crystal, space group, system, theory, remark, result
RuTe8S7O32, P1, -, r²SCAN, -, volume per atom 15.6 Å³/atom
C16 Zr2Ni, I4/mcm, "(312) surface, no spin", r²SCAN+rVV10, -, workfunction 3.84 eV
Pd3Te2, "Cmcm, #63", -, r²SCAN+rVV10, -, compression modulus 122 GPa
Ag2TiTe3, "C2/m, #12", -, r²SCAN+rVV10, -, volume per atom 26.2 Å³/atom
LaCuSn, "P63/mmc, #194", -, LDA, -, E_f -0.58 eV/atom
SrRu2B2, Fddd, -, r²SCAN, -, net magnetization 0.00 μB per atom
Zn(N3)2, P21/c, (010) surface, r²SCAN+rVV10, -, ionization potential (IP) 7.33 eV
Dy2Fe14Al3 (0001), "R3m, #160", -, r²SCAN, -, surface energy σ 2.05 J m-2
YPd2Cu2Ag (0 1 3), "Imm2, #44", -, r²SCAN, -, surface energy σ 1.55 J m-2
Mg2Mo3O8, P63mc, -, "r²SCAN+U (on a learned potential's structures, which DFT didn't relax again where its forces were small, with any size correction from that potential's own relaxations)", here with no correction for the supercell's size, lowest energy barrier for long-range migration of interstitial Cu 0.63 eV
ScHf2Ga3 (0 0 1), "Imm2, #44", -, r²SCAN, -, H adsorption energy (r2SCAN) -0.39 eV; N adsorption energy (r2SCAN) -1.49 eV; E_ads(H) − E_ads(N) (r2SCAN) 1.10 eV
perovskite YRuO3 (0 0 1), -, -, r²SCAN, -, surface energy σ 1.68 J m-2